Formula	Case	Method	Remark	Result
gas-phase reaction [InMe2F]2 → 2 InMe2F	-	a collision-limit estimate on CCSD(T)//PBE0-D3(BJ)	not checked against measurements	log₁₀ of the upper-bound high-pressure-limit rate coefficient in s⁻¹ at 200 °C -2.6; log₁₀ of the upper-bound high-pressure-limit rate coefficient in s⁻¹ at 300 °C 1.1
gas-phase reaction Ti(NiPr2)(OMe)3 → Ti(OMe)3 + NiPr2	-	a collision-limit estimate on r2SCAN-D4//PBE0-D3(BJ)	not checked against measurements	log₁₀ of the upper-bound high-pressure-limit rate coefficient in s⁻¹ at 200 °C -11.5; log₁₀ of the upper-bound high-pressure-limit rate coefficient in s⁻¹ at 300 °C -5.9; log₁₀ of the upper-bound high-pressure-limit rate coefficient in s⁻¹ at 400 °C -1.9
gas-phase reaction Co(OAc)2 → Co(OAc) + OAc	-	a collision-limit estimate on CCSD(T)//PBE0-D3(BJ)	not checked against measurements; the program warned about an electronic state	log₁₀ of the upper-bound high-pressure-limit rate coefficient in s⁻¹ at 200 °C -37.7; log₁₀ of the upper-bound high-pressure-limit rate coefficient in s⁻¹ at 300 °C -27.7; log₁₀ of the upper-bound high-pressure-limit rate coefficient in s⁻¹ at 400 °C -20.7
gas-phase reaction In(Me-amd)3 → In(Me-amd)2 + Me-amd	Me-amd: N,N'-dimethylacetamidinato	a collision-limit estimate on r2SCAN-D4//PBE0-D3(BJ)	not checked against measurements	log₁₀ of the upper-bound high-pressure-limit rate coefficient in s⁻¹ at 200 °C -12.3; log₁₀ of the upper-bound high-pressure-limit rate coefficient in s⁻¹ at 300 °C -6.5; log₁₀ of the upper-bound high-pressure-limit rate coefficient in s⁻¹ at 400 °C -2.4
gas-phase reaction TaCl5(NCMe) → TaCl5 + MeCN	NCMe: acetonitrile	a collision-limit estimate on CCSD(T)//PBE0-D3(BJ)	not checked against measurements	log₁₀ of the upper-bound high-pressure-limit rate coefficient in s⁻¹ at 200 °C 8.7; log₁₀ of the upper-bound high-pressure-limit rate coefficient in s⁻¹ at 300 °C 10.3; log₁₀ of the upper-bound high-pressure-limit rate coefficient in s⁻¹ at 400 °C 11.3
the gas-phase reaction Zr(OMe)4(NMe3) → Zr(OMe)4 + NMe3	-	a collision-limit estimate on CCSD(T)//PBE0-D3(BJ)	not checked against measurements	log₁₀ of the upper-bound high-pressure-limit rate coefficient in s⁻¹ at 200 °C 9.5; log₁₀ of the upper-bound high-pressure-limit rate coefficient in s⁻¹ at 300 °C 10.9; log₁₀ of the upper-bound high-pressure-limit rate coefficient in s⁻¹ at 400 °C 11.9
the gas-phase reaction Ti(iPr)(OMe)3 → Ti(OMe)3 + iPr	-	a collision-limit estimate on PBE0-D3(BJ)	not checked against measurements	log₁₀ of the upper-bound high-pressure-limit rate coefficient in s⁻¹ at 200 °C -1.5; log₁₀ of the upper-bound high-pressure-limit rate coefficient in s⁻¹ at 300 °C 2.3; log₁₀ of the upper-bound high-pressure-limit rate coefficient in s⁻¹ at 400 °C 5.0